Simulation summary

Formula; Space group; System; Theory; Result
Cu2PS4; I-42m; +2.4% biaxial strain in the (001) plane; r²SCAN+D3(BJ)-ATM; V/N 19 Å³ per atom
W4Cu; I4/m, #87; -; r²SCAN+SOC; formation energy from the elements 0.3 eV per atom
xenon (Xe); P63/mmc, #194; 3 GPa; DFT-LDA; V/N 40 Å³ per atom
LiLu2RuO6; P21/c; -; PET-OMat-S (machine-learned potential); minimum optical phonon frequency ω_min at the Γ point (imaginary modes negative) 59.41 cm⁻¹